First-principles data

| Formula | Space group | Case | Functional | Surface energy [J/m²] |
|---|---|---|---|---|
| CrMoF6 | R-3 | (01-12) surface | r²SCAN+U | 0.94 |
| Lu2V2O7 | #12 | (20-1) face | r²SCAN | 0.87 |
| BaCdGa3 | I-4m2 | (103) surface | r²SCAN | 0.77 |
| CaCdSe2 | #129 | (110) face | r²SCAN | 0.35 |
| wurtzite MgTe | #186 | (11-20) face | r²SCAN | 0.35 |
| PbSc3N2 | #194 | (10-10) face | r²SCAN | 1.29 |
| SrBi2Te4 | R-3m | (0001) surface | r²SCAN+rVV10 | 0.15 |
| ErNiSn4 | #65 | (130) face, non-spin-polarized | r²SCAN | 0.70 |
| Rh6In2Si | #225 | (100) face | r²SCAN | 1.64 |
| BeGeN2 | #33 | (010) face | r²SCAN+U | 2.13 |
| OsSbSe | #14 | (11-1) face | r²SCAN+rVV10 | 1.50 |
| CuIn5Te8 | #5 | (12-1) face | r²SCAN+rVV10 | 0.53 |